DFT (r2SCAN) gives Cu2HgSnSe3S (Cm) a formation energy per atom of -0.3 eV per atom.
DFT (r2SCAN) gives PdPr2BaO5 (P4/mbm, #127) a formation energy per atom of -2.8 eV per atom.
r²SCAN+D4 predicts that HgBi7Ge8Te20 (P3m1, #156) (nonmagnetic calculation) has a formation energy per atom of -0.1 eV per atom.
DFT (r2SCAN) predicts that V5ZrC6 (C2/m, #12) has a formation energy per atom of -0.5 eV per atom.
r²SCAN+rVV10 predicts that NaMnCl4 (C2/c) has a formation energy per atom of -1.6 eV per atom.
DFT (r2SCAN) predicts that Al4MgSc5 (P4/mmm, #123) has a formation energy per atom of -0.4 eV per atom.
DFT (r2SCAN) predicts that Bi7Ru16VO48 (P-31m) has a formation energy per atom of -1.2 eV per atom.
DFT (r2SCAN) gives Nd5Si3C (P63/mcm) a formation energy per atom of -0.6 eV per atom.